Computed values

## TiB2 (P6/mmm), AlB2-type structure, in tension along [10-10], other stresses relaxed
DFT-r2SCAN results
length of the most stretched B–B bond at 12.5% tensile strain: 2.033 Å
length of the most stretched B–B bond at 15% tensile strain: 2.139 Å
length of the most stretched B–B bond at 16.2% tensile strain: 2.195 Å
length of the most stretched B–B bond at 17.5% tensile strain: 2.257 Å